La16Co5Ir3 (space group Cm) by r²SCAN => volume per atom 32.0 A^3/atom
Sc<sub>4</sub>Ni<sub>2</sub>Ir (space group R-3m, rhombohedral) by r²SCAN => volume per atom 17.8 A^3/atom
TaPd5Pt6 (space group Immm) by r²SCAN => volume per atom 15.2 A^3/atom
Ba<sub>6</sub>Sr<sub>2</sub>Ca (space group P2<sub>1</sub>/m, monoclinic) by r²SCAN => volume per atom 61.4 A^3/atom